Calculated properties

We ran r2SCAN on rock salt zirconium nitride in Fm-3m, #225 (+2% equibiaxial strain in (001)) and found that its density of states N(E) averaged over approximately E_F ± 0.2 eV is 0.336 states/eV per atom, its avg. Fermi velocity v_F is 10.01 10⁵ m/s, its strain energy per atom is 17.44 meV per atom and its mean in-plane stress (negative in compression) is 11.03 GPa.